DFT results

Formula	Space group	Case	Functional	Remark	E$_f$ [eV]
Al$_2$PtBa	Cmcm	neutral antisite aluminum on the platinum sublattice, 32-atom supercell, referenced to the pure elements	MS-B86bl	doubtful: it includes the strain energy of another functional's geometry	2.37
LaCuAuGe2	I-4m2	neutral La interstitial, 25-atom cell, from the pure elements	r2SCAN-L	doubtful: it includes the strain energy of another functional's geometry	3.74
Al$_6$Ni$_5$Pt	P4/mmm	neutral vacancy on the nickel sublattice (site 3 of 3), 48-atom supercell, referenced to the pure elements	AM05	doubtful: it includes the strain energy of another functional's geometry	1.44
AlAg$_3$	C2/c	neutral vacancy on the silver sublattice (next to 9 Ag and 3 Al), in the silver-rich limit, using a cell of 32 atoms	r2SCAN	-	0.66
Sn2Ge3Se2Te3	R3m	neutral Ge vacancy (site 3 of 3), 40-atom cell, from the pure elements	HSE06	doubtful: it includes the strain energy of another functional's geometry	0.12
SnIn$_2$AgSr	I4mm	neutral vacancy on the strontium sublattice, 25-atom supercell, referenced to the pure elements	r2SCAN	-	2.90
SnCu$_6$O$_8$	Fm$\bar{3}$m	neutral oxygen self-interstitial, 30-atom supercell, referenced to the pure elements	HSE06	doubtful: it includes the strain energy of another functional's geometry	1.78
TcCsCl$_6$	R$\bar{3}$m	neutral technetium self-interstitial, 32-atom supercell, referenced to the pure elements	r2SCAN	-	1.58
AgAu$_2$Mg$_2$	P4/mbm	neutral antisite magnesium on the silver sublattice, 30-atom supercell, referenced to the pure elements	LDA	doubtful: it includes the strain energy of another functional's geometry	-0.90
V$_5$Cs$_2$O$_{13}$	I4mm	neutral vacancy on the oxygen sublattice (site 3 of 4), 40-atom supercell, referenced to the pure elements	HSE06	doubtful: it includes the strain energy of another functional's geometry	3.26
Au$_5$Rb$_7$O$_2$	Immm	neutral vacancy on the gold sublattice (10-fold site), 28-atom supercell, referenced to the pure elements	GAM	doubtful: it includes the strain energy of another functional's geometry	1.90
SnGa$_2$ZnN$_4$	Pmm2	neutral vacancy on the gallium sublattice, 32-atom supercell, referenced to the pure elements	r2SCAN+rVV10	doubtful: it includes the strain energy of another functional's geometry	6.79